First-principles data

Within r²SCAN, the (111) surface of Co7Ni (Fm-3m) (ending in 4 Co over Co3Ni and, on the other side, ending in Co3Ni over 4 Co) is found to have an average surface energy of 2.30 J/m2 and an azimuthally averaged mean surface stress (tensile > 0) of 2.6 N/m.
Within r²SCAN, a Heusler MgNi$_2$Sn(100) slab (outermost layer 2 Ni, subsurface MgSn and, on the other side, outermost layer MgSn, subsurface 2 Ni) is found to have an average surface energy of 1.69 J/m2 and an azimuthally averaged mean surface stress (tensile > 0) of 1.4 N/m.
Within r²SCAN, a (10-10)-oriented surface of magnesium cobalt phosphide (MgCo$_6$P$_4$) (P-6m2) (outermost layer a half layer of Mg, subsurface 2 Co and, on the other side, outermost layer a half layer of Mg, subsurface Co) is found to have an average surface energy of 2.04 J/m2 and an azimuthally averaged mean surface stress (tensile > 0) of 1.6 N/m.
A (100)-oriented surface of scandium zinc oxide (Sc$_3$Zn$_3$O) (Fd-3m) (outermost layer a half layer of Sc, subsurface Sc) was studied in r²SCAN, where its average surface energy equals 1.75 J/m2 and its azimuthally averaged mean surface stress (tensile > 0) equals 1.0 N/m.
A (10-11)-oriented surface of cerium beryllium chromium sulfide (Ce$_3$BeCrS$_7$) (P6$_3$) (outermost layer S, subsurface Be, a half layer of S, S and Ce and, on the other side, outermost layer S, subsurface a half layer of S and Cr) was studied in r²SCAN, where its average surface energy equals 0.59 J/m2 and its azimuthally averaged mean surface stress (tensile > 0) equals 0.6 N/m.
Within r²SCAN, a Ge$_3$Si(101) slab (P-4m2) (outermost layer GeSi, subsurface 2 Ge and, on the other side, outermost layer 2 Ge, subsurface GeSi) is found to have an average surface energy of 1.29 J/m2 and an azimuthally averaged mean surface stress (tensile > 0) of 0.6 N/m.
A (10-11)-oriented surface of thallium molybdenum oxide (TlMo$_6$O$_{17}$) (P-3m1) (outermost layer TlO$_2$, subsurface Mo and, on the other side, outermost layer Mo, subsurface O) was studied in r²SCAN, where its average surface energy equals 0.87 J/m2 and its azimuthally averaged mean surface stress (tensile > 0) equals 0.3 N/m.
Within r²SCAN, a L21 Zr$_2$TiAl(111) slab (outermost layer Ti, subsurface Zr and, on the other side, outermost layer Zr, subsurface Al) is found to have an average surface energy of 1.96 J/m2 and an azimuthally averaged mean surface stress (tensile > 0) of 1.5 N/m.
Within r²SCAN, a (0001)-oriented surface of nickel palladium arsenide (NiPdAs) (P-62m) (outermost layer Ni$_3$As$_2$, subsurface Pd$_3$As and, on the other side, outermost layer Pd$_3$As, subsurface Ni$_3$As$_2$) is found to have an average surface energy of 1.07 J/m2 and an azimuthally averaged mean surface stress (tensile > 0) of 1.6 N/m.
a CuInSiTe$_4$(001) slab (I-4) (outermost layer a half layer of Te, subsurface CuIn and, on the other side, outermost layer a half layer of Te, subsurface Si) was studied in r²SCAN+rVV10, where its average surface energy equals 0.64 J/m2, its bulk CBM minus lowest unoccupied surface-state energy equals 0.57 eV and its azimuthally averaged mean surface stress (tensile > 0) equals 0.7 N/m.
Within r²SCAN+rVV10, a (100)-oriented surface of lanthanum aluminum oxide (La$_3$AlO) (Pm-3m) (outermost layer La$_2$O, subsurface LaAl and, on the other side, outermost layer LaAl, subsurface La$_2$O) is found to have an average surface energy of 1.05 J/m2 and an azimuthally averaged mean surface stress (tensile > 0) of 1.2 N/m.
A (100)-oriented surface of magnesium iridium aluminum boride (Mg$_2$Ir$_5$AlB$_2$) (P4/mbm) (outermost layer B, subsurface Ir and, on the other side, outermost layer Mg, subsurface Ir) was studied in r²SCAN, where its average surface energy equals 2.36 J/m2 and its azimuthally averaged mean surface stress (tensile > 0) equals 1.5 N/m.